Calculated properties

Q: What does HSE06 give for polar o-ZrO₂ with 18.8% of the cations replaced by Gd and 4.69% of the O sites left vacant as compensation (stress-free, one quasi-random Zr26Gd6O61 cell, single domain, axis 1 the long one and 3 along the polarization as counted from fluorite) (remark: not checked against measurements; the polar phase is strongly distorted; a more distorted form of the stress-free polar phase is lower; linear only in small strains; functionals disagree widely)?
A: The piezoelectric constant e33 is -0.17 C/m².

Q: What does r2SCAN+rVV10 give for polar o-Hf₀.₅Zr₀.₅O₂ with 6.25% of the cations replaced by Ba and 3.12% of the O sites left vacant as compensation ((001) film at +2% biaxial strain, one quasi-random Hf15Zr15Ba2O62 cell, single domain, axis 1 the long one and 3 along the polarization as counted from fluorite) (remark: not checked against measurements)?
A: The piezoelectric constant e33 is -2.16 C/m², the piezoelectric constant e31 is -2.97 C/m², the piezoelectric constant e32 is -2.49 C/m², the piezoelectric constant e15 is -0.70 C/m² and the piezoelectric constant e24 is 0.25 C/m².

Q: What does LDA give for wurtzite Al0.67Sc0.33N with Mg on 2.08% of the cation sites and Ti on 2.08% of the cation sites (stress-free, one quasi-random Al30Sc16TiMgN48 cell, single domain) (remark: not checked against measurements)?
A: The piezoelectric constant e33 is 3.03 C/m², the piezoelectric constant e31 is -0.81 C/m², the piezoelectric constant e15 is -0.24 C/m² and the piezoelectric constant e31,f of a clamped film is -3.27 C/m².

Task: estimate the r²SCAN result for wurtzite AlN with Ca on 8.33% of the cation sites and Ti on 8.33% of the cation sites (stress-free, one quasi-random Al40Ca4Ti4N48 cell, single domain) (remark: not checked against measurements).
Answer: piezoelectric constant e33 1.62 C/m², piezoelectric constant e31 -0.52 C/m², piezoelectric constant e15 -0.30 C/m² and piezoelectric constant e31,f of a clamped film -1.15 C/m²

Q: What does r²SCAN give for polar o-Hf₀.₅Zr₀.₅O₂ with 12.5% of the cations replaced by Yb and 3.12% of the O sites left vacant as compensation (stress-free, one quasi-random Hf14Zr14Yb4O62 cell, single domain, axis 1 the long one and 3 along the polarization as counted from fluorite) (remark: not checked against measurements; functionals disagree widely)?
A: The piezoelectric constant e33 is -0.49 C/m².

Task: estimate the GGA-PBEsol result for polar o-Hf₀.₅Zr₀.₅O₂ with 3.12% of the cations replaced by Ca and 1.56% of the O sites left vacant as compensation ((111) film at +1% biaxial strain, one quasi-random Zr16Hf15CaO63 cell, single domain, axis 1 the long one and 3 along the polarization as counted from fluorite) (remark: not checked against measurements).
Answer: piezoelectric constant e33 -1.17 C/m², piezoelectric constant e31 -1.48 C/m², piezoelectric constant e32 -1.53 C/m², piezoelectric constant e15 -0.25 C/m² and piezoelectric constant e24 0.70 C/m²

Task: estimate the LDA result for substoichiometric polar Pca2_1 Hf₀.₅Zr₀.₅O₂ with uncompensated oxygen vacancies occupying 1.56% of the O sublattice ((111) film at -2% biaxial strain, one quasi-random Hf16Zr16O63 cell, single domain, axis 1 the long one and 3 along the polarization as counted from fluorite) (remark: not checked against measurements).
Answer: piezoelectric constant e33 -2.36 C/m², piezoelectric constant e31 -1.00 C/m², piezoelectric constant e32 -1.67 C/m², piezoelectric constant e15 -0.12 C/m² and piezoelectric constant e24 0.77 C/m²

Task: estimate the LDA result for polar orthorhombic (Pca21) Hf0.5Zr0.5O2 with Dy on 12.5% of the cation sites and compensating vacancies on 3.12% of the O sites (stress-free, one quasi-random Hf14Zr14Dy4O62 cell, single domain, axis 1 the long one and 3 along the polarization as counted from fluorite) (remark: not checked against measurements; functionals disagree widely).
Answer: piezoelectric constant e33 -0.83 C/m²

Task: estimate the GGA-PBEsol result for polar o-Hf₀.₅Zr₀.₅O₂ with 12.5% of the cations replaced by Y and 3.12% of the O sites left vacant as compensation ((001) film at +2% biaxial strain, one quasi-random Hf14Zr14Y4O62 cell, single domain, axis 1 the long one and 3 along the polarization as counted from fluorite) (remark: not checked against measurements).
Answer: piezoelectric constant e33 -1.55 C/m², piezoelectric constant e31 -1.93 C/m², piezoelectric constant e32 -1.49 C/m², piezoelectric constant e15 -0.26 C/m² and piezoelectric constant e24 0.50 C/m²

Q: What does GGA-PBEsol give for polar o-ZrO₂ with 3.12% of the cations replaced by Ca and 1.56% of the O sites left vacant as compensation ((001) film at -3% biaxial strain, one quasi-random Zr31CaO63 cell, single domain, axis 1 the long one and 3 along the polarization as counted from fluorite) (remark: not checked against measurements; functionals disagree widely)?
A: The piezoelectric constant e33 is -0.43 C/m².

Q: What does r²SCAN give for P-doped wurtzite Al₀.₆₇Sc₀.₃₃N (8.33% anion substitution) (stress-free, one quasi-random Al32Sc16P4N44 cell, single domain) (remark: not checked against measurements)?
A: The piezoelectric constant e33 is 1.79 C/m², the piezoelectric constant e31 is -0.58 C/m², the piezoelectric constant e15 is -0.21 C/m² and the piezoelectric constant e31,f of a clamped film is -1.41 C/m².

Q: What does r²SCAN give for La,Ga-codoped polar orthorhombic (Pca2_1) ZrO₂ with La on 6.25% and Ga on 6.25% of the cation sites and compensating vacancies on 3.12% of the O sites (stress-free, one quasi-random Zr28La2Ga2O62 cell, single domain, axis 1 the long one and 3 along the polarization as counted from fluorite) (remark: not checked against measurements; the polar phase is strongly distorted)?
A: The piezoelectric constant e33 is -0.83 C/m², the piezoelectric constant e31 is 0.19 C/m², the piezoelectric constant e32 is -2.15 C/m², the piezoelectric constant e15 is -0.08 C/m² and the piezoelectric constant e24 is 0.92 C/m².

Task: estimate the GGA-PBEsol result for HfO₂ in the polar orthorhombic Pca2_1 phase ((001) film at -1% biaxial strain, single domain, axis 1 the long one and 3 along the polarization as counted from fluorite) (remark: not checked against measurements).
Answer: piezoelectric constant e33 -1.05 C/m², piezoelectric constant e31 -1.16 C/m², piezoelectric constant e32 -1.38 C/m², piezoelectric constant e15 -0.12 C/m² and piezoelectric constant e24 0.75 C/m²

Task: estimate the HSE06 result for wurtzite GaN with 4.17% Li and 8.33% Ti on the cation sublattice (stress-free, one quasi-random Ga42Ti4Li2N48 cell, single domain) (remark: not checked against measurements).
Answer: piezoelectric constant e33 0.79 C/m², piezoelectric constant e31 -0.36 C/m², piezoelectric constant e15 -0.24 C/m² and piezoelectric constant e31,f of a clamped film -0.59 C/m²

Task: estimate the r²SCAN result for polar orthorhombic (Pca21) Hf0.5Zr0.5O2 with Al on 6.25% of the cation sites and compensating vacancies on 1.56% of the O sites ((111) film at 0% biaxial strain, one quasi-random Hf15Zr15Al2O63 cell, single domain, axis 1 the long one and 3 along the polarization as counted from fluorite) (remark: not checked against measurements).
Answer: piezoelectric constant e33 -1.21 C/m², piezoelectric constant e31 -1.83 C/m², piezoelectric constant e32 -1.58 C/m², piezoelectric constant e15 -0.29 C/m² and piezoelectric constant e24 0.94 C/m²

Task: estimate the r²SCAN result for wurtzite AlN with La on 16.7% of the cation sites (stress-free, one quasi-random Al40La8N48 cell, single domain) (remark: not checked against measurements).
Answer: piezoelectric constant e33 1.11 C/m², piezoelectric constant e31 -0.57 C/m², piezoelectric constant e15 -0.54 C/m² and piezoelectric constant e31,f of a clamped film -0.94 C/m²

Q: What does HSE06 give for Si-doped Pca21 ZrO₂, 6.25% of cation sites, with (010)-layered dopants occupying adjacent cation planes in sequence (stress-free, Zr30Si2O64 cell, single domain, axis 1 the long one and 3 along the polarization as counted from fluorite) (remark: not checked against measurements)?
A: The piezoelectric constant e33 is -1.93 C/m², the piezoelectric constant e31 is -1.84 C/m², the piezoelectric constant e32 is -1.43 C/m², the piezoelectric constant e15 is -0.34 C/m² and the piezoelectric constant e24 is 1.10 C/m².

Q: What does HSE06 give for polar o-Hf₀.₅Zr₀.₅O₂ with 9.38% of the cations replaced by Zn and 4.69% of the O sites left vacant as compensation (stress-free, one quasi-random Zr15Hf14Zn3O61 cell, single domain, axis 1 the long one and 3 along the polarization as counted from fluorite) (remark: not checked against measurements; linear only in small strains)?
A: The piezoelectric constant e33 is -0.72 C/m², the piezoelectric constant e31 is -0.41 C/m², the piezoelectric constant e32 is -1.06 C/m², the piezoelectric constant e15 is 0.12 C/m² and the piezoelectric constant e24 is 0.64 C/m².

Task: estimate the r2SCAN+rVV10 result for polar orthorhombic (Pca21) HfO₂ with Ce on 25% of the cation sites (stress-free, one quasi-random Hf24Ce8O64 cell, single domain, axis 1 the long one and 3 along the polarization as counted from fluorite) (remark: not checked against measurements).
Answer: piezoelectric constant e33 -1.46 C/m², piezoelectric constant e31 -0.94 C/m², piezoelectric constant e32 -1.19 C/m², piezoelectric constant e15 -0.08 C/m² and piezoelectric constant e24 0.67 C/m²

Q: What does GGA-PBEsol give for wurtzite AlN with Ca on 16.7% of the cation sites and Ti on 16.7% of the cation sites ((0001) film at +2% biaxial strain, one quasi-random Al32Ca8Ti8N48 cell, single domain) (remark: not checked against measurements)?
A: The piezoelectric constant e33 is 2.11 C/m², the piezoelectric constant e31 is -0.47 C/m², the piezoelectric constant e15 is -0.18 C/m² and the piezoelectric constant e31,f of a clamped film is -1.72 C/m².

Task: estimate the LDA result for wurtzite GaN with 4.17% Ca and 2.08% Nb on the cation sublattice (stress-free, one quasi-random Ga45Ca2NbN48 cell, single domain) (remark: not checked against measurements).
Answer: piezoelectric constant e33 0.90 C/m², piezoelectric constant e31 -0.46 C/m², piezoelectric constant e15 -0.32 C/m² and piezoelectric constant e31,f of a clamped film -0.73 C/m²

Task: estimate the LDA result for polar orthorhombic (Pca21) Hf₀.₅Zr₀.₅O₂ with Ti on 12.5% of the cation sites ((001) film at +2% biaxial strain, one quasi-random Hf14Zr14Ti4O64 cell, single domain, axis 1 the long one and 3 along the polarization as counted from fluorite) (remark: not checked against measurements).
Answer: piezoelectric constant e33 -2.64 C/m², piezoelectric constant e31 -3.79 C/m², piezoelectric constant e32 -2.56 C/m², piezoelectric constant e15 -0.62 C/m² and piezoelectric constant e24 0.56 C/m²

Q: What does GGA-PBEsol give for wurtzite AlN with 33.3% Y on the cation sublattice ((0001) film at -3% biaxial strain, one quasi-random Al32Y16N48 cell, single domain) (remark: not checked against measurements)?
A: The piezoelectric constant e33 is 1.41 C/m², the piezoelectric constant e31 is -0.93 C/m², the piezoelectric constant e15 is -0.77 C/m² and the piezoelectric constant e31,f of a clamped film is -1.63 C/m².

Q: What does LDA give for polar orthorhombic (Pca21) Hf0.5Zr0.5O2 with Ti on 9.38% of the cation sites (stress-free, one quasi-random Zr15Hf14Ti3O64 cell, single domain, axis 1 the long one and 3 along the polarization as counted from fluorite) (remark: not checked against measurements)?
A: The piezoelectric constant e33 is -2.13 C/m², the piezoelectric constant e31 is -2.45 C/m², the piezoelectric constant e32 is -2.13 C/m², the piezoelectric constant e15 is -0.43 C/m² and the piezoelectric constant e24 is 0.77 C/m².